Computed values

Calculations on an Os atom occupying a Ru lattice site in YRu₄P₂ (P4₂/mnm) (substitution level 1/16) with vdW-DF2 yield a DOS near E_F (about ±0.4 eV) of 0.761 states/eV per atom.
Calculations on a Br atom occupying a B lattice site (3-fold site) in Ta₃B₄ (Immm) (substitution level 1/20) with DFT (LDA) yield a DOS near E_F (about ±0.4 eV) of 0.353 states/eV per atom.
With DFT (LDA), we obtain for MnFeZrSi₂ (I4̄m2) a DOS near E_F (about ±0.4 eV) of 0.752 states/eV per atom, a spin polarisation in the vicinity of the Fermi level of -30.29 % and a largest single-site spin moment (m_max) of 2.129 Bohr magnetons.
With HSE06+D3(BJ), we obtain for a Sc atom occupying a W lattice site (site 2 of 2) in Nb₂W₂S₇Te (P3m1) (substitution level 1/6) (remark: doubtful: the cells may differ in a second way, such as a distortion that only some of them made, so their differences needn't come from the stated change) a DOS near E_F (about ±0.4 eV) of 0.409 states/eV per atom.
Calculations on a Ce atom occupying a vanadium lattice site in orthorhombic lanthanum vanadite (substitution level 1/8) with DFT-r2SCAN (remark: not the ground state) yield a DOS near E_F (about ±0.4 eV) of 0.263 states/eV per atom, a spin polarisation in the vicinity of the Fermi level of 99.81 %, a net spin magnetization integrated over the cell of 15 Bohr magnetons and a largest single-site spin moment (m_max) of 1.747 Bohr magnetons.
Calculations on NbWO₄ (I4₁md) with v2-sregTM yield a DOS near E_F (about ±0.4 eV) of 0.326 states/eV per atom.
Calculations on Mo₃VSe₄Te₄ (P3m1) with rVV10 (remark: doubtful: the moment doesn't fit the electron count, so bands are partly filled on this k-mesh) yield a DOS near E_F (about ±0.4 eV) of 0.220 states/eV per atom, a spin polarisation in the vicinity of the Fermi level of -17.03 % and a largest single-site spin moment (m_max) of 0.876 Bohr magnetons.
With DFT (LDA), we obtain for Sn substituting for Al in Nb5Al (C2/m) (1 in 4) a DOS near E_F (about ±0.4 eV) of 0.917 states/eV per atom.
Calculations on Y₃TiGa₁₂ (P4/mmm) with MS0 yield a DOS near E_F (about ±0.4 eV) of 0.401 states/eV per atom.
With DFT-r2SCAN, we obtain for a neutral Ar interstitial in Sr4Pd5Zn3 (P-6m2) (36-atom cell) a DOS near E_F (about ±0.4 eV) of 0.364 states/eV per atom.
With DFT (LDA), we obtain for La₈Sb₂Te₄SeS (C2/m) a DOS near E_F (about ±0.4 eV) of 0.581 states/eV per atom.
Calculations on a neutral Sn-on-Si antisite (next to 4 Ge) in SnSi7C2Ge6 (Imm2) (32-atom cell) with AM05 yield a DOS near E_F (about ±0.4 eV) of 0.208 states/eV per atom.
With DFT (LDA), we obtain for VSn3SSe7 (Cm) a DOS near E_F (about ±0.4 eV) of 0.464 states/eV per atom and a largest single-site spin moment (m_max) of 0.000 Bohr magnetons.
With BEEF-vdW, we obtain for a Mn atom occupying a Cr lattice site in Fe₂CrCSn (P4/mmm) (25% Mn doping) a DOS near E_F (about ±0.4 eV) of 0.840 states/eV per atom, a spin polarisation in the vicinity of the Fermi level of -25.78 %, a net spin magnetization integrated over the cell of 14.61 Bohr magnetons and a largest single-site spin moment (m_max) of 1.633 Bohr magnetons.
Calculations on a W atom occupying an Al lattice site in Co₂FeAl (Fm3̄m) (substitution level 1/8) with DFT-HSE06 yield a DOS near E_F (about ±0.4 eV) of 0.209 states/eV per atom, a spin polarisation in the vicinity of the Fermi level of 36.98 %, a net spin magnetization integrated over the cell of 43 Bohr magnetons and a largest single-site spin moment (m_max) of 3.240 Bohr magnetons.
With DFT-r2SCAN, we obtain for Fe substituting for Pt in PtAuAgZn (P4mm) (1 in 8) a DOS near E_F (about ±0.4 eV) of 0.295 states/eV per atom, a spin polarisation in the vicinity of the Fermi level of -9.67 %, a net spin magnetization integrated over the cell of 3.258 Bohr magnetons and a largest single-site spin moment (m_max) of 3.220 Bohr magnetons.